First-principles data

Formula & System & Theory & Remark & Result \\
\hline
Rh(acac)3/H2 thermal ALD process for Rh on Rh(211) & doses: 10 Pa for 2 s then 100 Pa for 10 s, with 5 s purges, acac: acetylacetonate & a mean-field microkinetic model on optB88-vdW//rev-vdW-DF2 (worse than guessing on published processes) & this model missed its lab check; every site acts as a step edge in the model; the model has no sink for the precursor's carbon, so any that stays limits growth; saturation is unsure, as dense layers rebuild the surface & ALD window start temperature (temperature scan 50 to 400 °C) 200 °C \\
Ru growth on Ru(0001) by thermal ALD, half-cycle A: RuF5, half-cycle B: SiH4 & doses: 10 Pa for 2 s then 100 Pa for 10 s, with 5 s purges & a mean-field microkinetic model on RPBE//rev-vdW-DF2 (worse than guessing on published processes) & this model missed its lab check; some by-products' volatility is assumed & ALD window start temperature (temperature scan 50 to 400 °C) 175 °C; maximum ALD window temperature in a 50–400 °C scan 400 °C \\
thermal Ir ALD on Ir(211) using (MeCp)Ir(CHD) followed by H2 & doses: 10 Pa for 2 s then 100 Pa for 10 s, with 5 s purges, chd: 1,3-cyclohexadiene & a mean-field microkinetic model on r2SCAN+rVV10//rev-vdW-DF2 (worse than guessing on published processes) & this model missed its lab check; every site acts as a step edge in the model; the precursor already loosens a ligand as it lands; the model has no sink for the precursor's carbon, so any that stays limits growth; the window has gaps; near this end, may be a numerical spike; near this end, growth that counts as self-limited may still rise with the dose & ALD window start temperature (temperature scan 50 to 400 °C) 200 °C \\
thermal AB-cycle ALD of MoSi2 (A = MoBr4, B = Si3H8) on Si-terminated tetragonal MoSi2(112) & doses: 10 Pa for 2 s then 100 Pa for 10 s, with 5 s purges & a mean-field microkinetic model on rev-vdW-DF2 (worse than guessing on published processes) & this model missed its lab check; growth from the precursor alone may be false; some by-products' volatility is assumed; saturation is unsure, as dense layers rebuild the surface; rests on which adsorbates are assumed to crowd each other; the precursor may go on decomposing, so the real window may end far lower; the film may be impure; a dose's limit may be the assumed depth at some temperatures & ALD window start temperature (temperature scan 50 to 400 °C) 225 °C; maximum ALD window temperature in a 50–400 °C scan 400 °C \\
two-step thermal ALD of molybdenum on Mo(110) (cyclopentadienylmolybdenum tricarbonyl hydride, then H2O2) & doses: 10 Pa for 2 s then 100 Pa for 10 s, with 5 s purges & a mean-field microkinetic model on rev-vdW-DF2 (worse than guessing on published processes) & this model missed its lab check; the model has no sink for the precursor's carbon, so any that stays limits growth; saturation is unsure, as dense layers rebuild the surface; rests on which adsorbates are assumed to crowd each other; the precursor may go on decomposing, so the real window may end far lower; the film may be impure & ALD window start temperature (temperature scan 50 to 400 °C) 375 °C \\